Calculated properties

| crystal | space group | system | functional | result |
|---|---|---|---|---|
| ordered SrHf₀.₅Zr₀.₅O₃ | I4/m | ε_biax = -3% in the (110) plane | MACE-MPA-0+D3(BJ) (machine-learned potential) | elastic strain energy 31.11 meV/atom; average in-plane stress (σxx + σyy)/2 (tensile > 0) -12.55 GPa |
| γ-silicon nitride | - | +5.4% shear, axes [001] and [110] | DFT-PBE | elastic strain energy 25.06 meV/atom; shear stress component 17.59 GPa |
| scandium aluminate | Cm | -0.8% [100] uniaxial strain | DFT-PBEsol | elastic strain energy 0.261 meV/atom; applied uniaxial stress (σ > 0 for tension) -1.024 GPa |
| Al₃As₂Sb | I-4m2 | ε_biax = +2% in the (001) plane | PET-OMAD-S (machine-learned potential) | elastic strain energy 4.904 meV/atom; average in-plane stress (σxx + σyy)/2 (tensile > 0) 1.583 GPa |
| ordered CdIn₀.₅Ga₁.₅O₄ | R-3m | ε_biax = +2.4% in the (0001) plane | MACE-MPA-0 (machine-learned potential) | elastic strain energy 10.68 meV/atom; average in-plane stress (σxx + σyy)/2 (tensile > 0) 5.558 GPa |
| GeSi2N4 | Pm | -1% uniaxial strain along [010] | PET-OMAD-S (machine-learned potential) | elastic strain energy 1.495 meV/atom; applied uniaxial stress (σ > 0 for tension) -4.291 GPa |
| ordered W₀.₅Mo₀.₅ | Ama2 | +1.2% [010] uniaxial strain | DFT-PBE | elastic strain energy 1.787 meV/atom; applied uniaxial stress (σ > 0 for tension) 3.048 GPa |
| HfTiO4 | P4/nbm | -0.8% biaxial strain in the (001) plane | SevenNet-0 (machine-learned potential) | elastic strain energy 1.751 meV/atom; average in-plane stress (σxx + σyy)/2 (tensile > 0) -3.342 GPa |
| W₂CuAl₅ | P4/mmm | ε_biax = -1.6% in the (110) plane | PET-MAD-S 1.6 (machine-learned potential) | elastic strain energy 9.568 meV/atom; average in-plane stress (σxx + σyy)/2 (tensile > 0) -6.746 GPa |
| Li₂TaVO₆ | R3 | +1% [0001] uniaxial strain | MACE-MPA-0 (machine-learned potential) | elastic strain energy 0.571 meV/atom; applied uniaxial stress (σ > 0 for tension) 1.756 GPa |
| V₆GaGe | Pm-3 | (001)-plane biaxial strain: +2%, cell clamped out of plane | MACE-MPA-0 (machine-learned potential) | elastic strain energy 8.657 meV/atom; average in-plane stress (σxx + σyy)/2 (tensile > 0) 5.174 GPa |
| In₅GaSe₆ | - | atomically thin sheet, under an in-plane biaxial strain of +2.4% | DFT (LDA) | elastic strain energy 9.102 meV/atom; mean normal membrane stress (tension positive) 1.721 N/m |